ScHf3Nb2 (space group P-62m) was studied in r²SCAN, where its volume per atom equals 21.1 Å³/atom.
antimony(III) bromide (SbBr3) (space group P-1) (external pressure of 2 GPa) was studied in rVV10, where its frequency of the lowest Γ-point optical mode (negative values denote imaginary frequencies) equals 33.98 1/cm.
Within HSE06, K2Li4BiSb (space group Pmm2) (uniaxial strain ∥ [001]: -1.5%) is found to have a frequency of the lowest Γ-point optical mode (negative values denote imaginary frequencies) of 63.49 1/cm.
Within r²SCAN+SOC, MoTaC2 (space group P3m1) is found to have an electronic DOS in a window of about ±0.2 eV centered on the Fermi energy of 0.422 states/eV per atom.
Mg3RhGa2 (space group Immm) (uniaxial strain ∥ [100]: -2%) was studied in r²SCAN (remark: without LO-TO splitting), where its ω_max(Γ) equals 298 1/cm.
Within PET-MAD-S 1.6 (machine-learned potential), W2P3 (space group P-6m2) is found to have a volume per atom of 15.6 Å³/atom.
Within HSE06, H4SnNCl3 (space group R3) is found to have a ΔEf of -0.78 eV per atom.
Within MS1, In2B2AsSb3 (space group P-4m2) is found to have an electronic DOS in a window of about ±0.2 eV centered on the Fermi energy of 0.066 states/eV per atom.
Within r²SCAN, RuPt2 (space group P-3m1) is found to have a volume per atom of 14.7 Å³/atom.
rock-salt scandium(III) nitride (uniaxial strain ∥ [111]: +4.5%) was studied in HSEsol, where its calculated energy band gap equals 0.69 eV. Experimentally, unstrained ScN (Fm-3m) has a band gap of 0.9 eV.
GaIn4N5 (space group I4/m) was studied in HSE06, where its density equals 8.349 g/cc, its average nearest-neighbor distance ⟨dNN⟩ equals 2.212 Å, its lattice constant a equals 7.207 Å, its unit-cell edge length c equals 4.588 Å and its average of the 6 shortest interatomic distances from the In site equals 2.306 Å.
La4S2TeSeH4 (space group C2/m) ((010) biaxial strain, ε = +1.5%) was studied in SevenNet-0 (machine-learned potential), where its elastic strain energy equals 3.275 meV per atom and its average in-plane stress (tensile positive) equals 1.769 GPa.